| crystal | symmetry | case | functional | result | observed |
|---|---|---|---|---|---|
| Bi2TeO6 | P21/c, monoclinic | calculated at 600 K | r²SCAN | lattice thermal conductivity κ_L in the a direction 2.5 W/m·K; lattice thermal conductivity along [010] 1.0 W/m·K; κ_L along c 1.4 W/m·K | - |
| gamma-CaSO4 | P6222, hexagonal | - | r²SCAN | u_rms,∥c(Ca, 298 K) 0.087 Å; root-mean-square displacement of calcium perpendicular to the c axis at 298 K 0.095 Å; u_rms,∥c(S, 298 K) 0.073 Å; root-mean-square displacement of sulfur perpendicular to the c axis at 298 K 0.094 Å; u_rms,∥c(O, 298 K) 0.102 Å; root-mean-square displacement of oxygen perpendicular to the c axis at 298 K 0.121 Å | - |
| NiGeTaO6 | P42nm | - | r2SCAN+U and HSE06 | largest longitudinal component of the piezoelectric stress tensor in any direction 0.47 C/m²; maximum longitudinal piezoelectric strain coefficient 1.9 pC/N; largest shear component of the piezoelectric strain tensor 4.6 pC/N; magnitude of the hydrostatic piezoelectric coefficient d_h 0.9 pC/N; longitudinal piezoelectric g constant maximised over direction 12.0 mV m/N; highest electromechanical coupling constant K² (thickness mode) 0.4 % | - |
| MgSrO2 | Pnma, orthorhombic | calculated at 300 K | r²SCAN | cutoff frequency for 50% of the phonon heat transport 83 cm⁻¹; cutoff frequency for 90% of the phonon heat transport 325 cm⁻¹ | - |
| wurtzite GaN | P63mc, hexagonal | - | HSE06 | optical permittivity ε_opt 5.13; refractive index n 2.26; linear birefringence 0.033; reflectance R (hν < E_g) 0.150; electronic polarizability 3.14 Å³ per formula unit | electronic permittivity = 5.35 (wurtzite, high-frequency), refractive index = 2.5 (wurtzite) |
| BaZn2P2O8 | P21/c, monoclinic | calculated at 300 K | r²SCAN | frequency at which the normalised accumulated lattice thermal conductivity for 100 nm crystallites reaches 50% 36 cm⁻¹; frequency at which the normalised accumulated lattice thermal conductivity for 100 nm crystallites reaches 90% 105 cm⁻¹ | - |
| SnBeAg2Se4 | I-4, tetragonal | - | HSE06 + SOC | intrinsic thermopower at 900 K with a scattering rate proportional to the density of states -766 μV/K | - |
| Cu2ZrTe2S | C2/m | at 300 K | r²SCAN | lattice thermal conductivity 2.9 W/m·K; lattice thermal conductivity without isotope scattering 2.9 W/m·K; lattice thermal conductivity at a grain size of 100 nm 1.7 W/m·K; thermal diffusivity due to phonons 1.7 mm²/s; C_V/V 1.67 MJ/(m³ K); heat-capacity-weighted anharmonic phonon linewidth as a percentage of frequency 2.8 | - |